With HSE06 hybrid DFT, we obtain for P on O's site in InGaZnO4 (P2/m) (Ga and Zn ordered in rows, charge 0, spin 1/2, on the O site with 2 Ga and 2 Zn at a mean 2.03 Å, about Cs symmetry, nucleus: Zn with 4 O at 1.92 to 2.04 Å and 1 P at 2.42 Å, 2.42 Å from the atom with the most spin) (remark: this charge is never the stable one; the isotropic part lacks core polarization) an isotropic ⁶⁷Zn hyperfine coupling a of 19.0 MHz and an axial ⁶⁷Zn hyperfine coupling b (A∥ = a + 2b) of 7.63 MHz. With r²SCAN on HSE06 geometries, we obtain for the $\mathrm{N_{O}}$–$\mathrm{N_{O}}$ complex in zinc(II) oxide (ZnO) (charge -1, spin 1/2, about Cs symmetry, nucleus: Zn with 2 N at 1.95 to 1.96 Å and 2 O at 2.01 Å, 1.95 Å from the atom with the most spin) (remark: the isotropic part lacks core polarization) an isotropic ⁶⁷Zn hyperfine coupling a of -77.1 MHz and an axial ⁶⁷Zn hyperfine coupling b (A∥ = a + 2b) of 9.85 MHz.